DFT results

At the r²SCAN+rVV10 level, yttrium and chlorine co-doped monoclinic Hf$_{0.5}$Zr$_{0.5}$O$_2$ (P21/c) with cation-site and anion-site dopant fractions of 6.25% and 3.12% respectively (σ = 0, single SQS configuration, Hf$_{15}$Zr$_{15}$Y$_2$O$_{62}$Cl$_2$) shows an average dynamical charge of Y, Born (transverse) of 3.96 e, an average dynamical charge of Hf, Born (transverse) of 5.16 e, an average dynamical charge of Zr, Born (transverse) of 5.23 e, an average dynamical charge of O, Born (transverse) of -2.60 e and an average dynamical charge of Cl, Born (transverse) of -1.20 e.